DFT results

cubic MgHfPd2 (space group #225) by DFT-LDA -> near-Fermi-level density of states (DOS, window half-width ≈ 0.2 eV) 0.568 states/eV per atom, mean Fermi velocity ⟨vF⟩ 6.000 10⁵ m/s
rhombohedral SrLiCu2 (space group #166) by HSE06 hybrid DFT -> calculated bandgap 0.0 eV
rhombohedral Ge6SiC (space group #160), +0.5% [0001] uniaxial strain by r2SCAN meta-GGA -> mean lateral strain ε_lat -0.085 %
Nb2Co5Rh (space group I4/mmm) by DFT (PBEsol) -> near-Fermi-level density of states (DOS, window half-width ≈ 0.4 eV) 1.018 states/eV per atom, G_VRH 147.9 GPa, isotropic Young's modulus in the Voigt–Reuss–Hill (VRH) scheme 374.0 GPa, highest Γ-point phonon frequency of the simulation cell 288.1 cm⁻¹, energy relative to the composition-weighted average of NbRh3 and NbCo3 in their Pm-3m forms 25.09 meV per atom, Poisson's ratio (Voigt–Reuss–Hill average) 0.264